Compound & Case & Theory & Remark & Result \\
\hline
gaseous Bi(SH)⁻ & doublet, anion of: (sulfanyl)bismuth & ωB97X-D3(BJ) & - & Hirshfeld charge on the Bi atom -0.62 e; Hirshfeld charge on the sulfanyl ligand -0.38 e; Hirshfeld spin population on the Bi atom 0.92; Hirshfeld spin population on the sulfanyl ligand 0.08 \\
gaseous BiMe⁻ & doublet, anion of: methylbismuth & ωB97X-D3(BJ) & - & Hirshfeld charge on the Bi atom -0.69 e; Hirshfeld charge on the methyl ligand -0.31 e; Hirshfeld spin population on the Bi atom 0.95; Hirshfeld spin population on the methyl ligand 0.05 \\
gaseous BiI⁻ & doublet, anion of: bismuth monoiodide & ωB97X-D3(BJ) & a ground state's spin is unsure & Hirshfeld charge on the Bi atom -0.57 e; Hirshfeld charge on the I atom -0.43 e; Hirshfeld spin population on the Bi atom 0.94; Hirshfeld spin population on the I atom 0.06 \\
gaseous Bi(NMe2) & name: (dimethylamido)bismuth & ωB97X-D3(BJ) & a ground state's spin is unsure & Hirshfeld charge on the Bi atom 0.17 e; Hirshfeld charge on the dimethylamido ligand -0.17 e; Hirshfeld spin population on the Bi atom 1.75; Hirshfeld spin population on the dimethylamido ligand 0.24 \\